Compound, Space group, Case, Method, "Lowest static phonon frequency in the superlattice at room temperature (SCPH, PBEsol-corrected potential) [cm-1]", "Static ω_min of the cell-doubling modes (SCPH, 300 K, PBEsol-corrected potential) [cm-1]", "Lowest static ω_opt(Γ) (SCPH, 300 K, PBEsol-corrected potential) [cm-1]", "Lattice anharmonicity σ from SCPH at room temperature, structure optimised using a machine-learned force field with a PBEsol correction", "V_atom (300 K, SCPH, PBEsol-corrected machine-learned force field) [A^3/atom]", SCPH phonon free energy at room temperature using a machine-learned potential corrected to PBEsol [meV/atom]
HgNiF6, R-3, temperature: 300, "self-consistent phonons (a learned potential corrected by PBEsol, on DFT's structure as the potential relaxed it when warm)", 24, 35, 98, 0.28, 13.11, 10.9